Relaxed structures from a DFT study of the gas-phase ligand exchange Ir(hfac)(CO)2 + AlCl3 → IrCl(CO)2 + Al(hfac)Cl2; hfac: hexafluoroacetylacetonate

They can include metastable forms and fragments. Learned potentials proposed many of the starting structures.

The products' complex (1 Al, 7 C, 3 Cl, 6 F, 1 H, 1 Ir and 4 O atoms, singlet), relaxed in ωB97X-D3(BJ):
23
pbc="F F F"
Ir 0.167 3.045 -2.6
C 0.987 3.401 -4.221
O 1.499 3.603 -5.221
C -0.407 4.803 -2.478
O -0.767 5.882 -2.386
O 0.3 -1.206 -0.605
C 0.108 -2.14 0.235
C -0.243 -1.982 1.57
H -0.389 -2.844 2.215
C -0.486 -0.682 2.037
O -0.344 0.375 1.371
C -1.02 -0.457 3.469
F -1.096 -1.607 4.155
F -2.246 0.079 3.409
F -0.218 0.379 4.132
C 0.259 -3.55 -0.372
F -0.661 -3.729 -1.329
F 0.097 -4.507 0.553
F 1.473 -3.689 -0.913
Al 0.521 0.599 -0.3
Cl 0.821 0.767 -2.593
Cl -0.815 2.418 -0.521
Cl 2.459 1.041 0.395

An intermediate (1 Al, 7 C, 3 Cl, 6 F, 1 H, 1 Ir and 4 O atoms, singlet), relaxed in ωB97X-D3(BJ):
23
pbc="F F F"
Ir -1.64 1.85 1.102
C -0.684 2.578 2.511
O -0.123 3.047 3.386
C -3.122 2.77 1.687
O -4.051 3.333 2.035
O -0.567 -1.327 -1.592
C 0.693 -1.427 -1.459
C 1.53 -0.721 -0.609
H 2.592 -0.951 -0.606
C 1.045 0.315 0.215
O -0.144 0.686 0.23
C 2.028 1.05 1.156
F 3.3 0.706 0.934
F 1.725 0.754 2.43
F 1.913 2.375 0.992
C 1.306 -2.471 -2.421
F 1.075 -2.105 -3.688
F 0.743 -3.665 -2.21
F 2.631 -2.596 -2.256
Al -2.095 -1.168 -0.668
Cl -3.536 -2.244 -1.74
Cl -2.847 0.935 -0.765
Cl -1.773 -1.726 1.337

The reactants' complex (1 Al, 7 C, 3 Cl, 6 F, 1 H, 1 Ir and 4 O atoms, singlet), relaxed in ωB97X-D3(BJ):
23
pbc="F F F"
Ir 0.3 1.446 -1.341
C 1.193 1.909 -2.887
O 1.749 2.177 -3.846
C -0.132 3.232 -1.103
O -0.353 4.337 -0.943
O 0.981 -0.541 -1.442
C 1.027 -1.351 -0.512
C 0.667 -1.115 0.861
H 1.012 -1.822 1.616
C -0.095 -0.062 1.249
O -0.665 0.824 0.446
C -0.29 0.216 2.755
F -1.303 1.046 2.98
F 0.836 0.796 3.216
F -0.48 -0.916 3.439
C 1.574 -2.76 -0.854
F 1.984 -2.833 -2.113
F 0.616 -3.672 -0.648
F 2.609 -3.043 -0.042
Al -2.501 0.607 -0.078
Cl -2.243 -0.223 -2.015
Cl -3.253 2.56 -0.026
Cl -3.234 -0.814 1.288
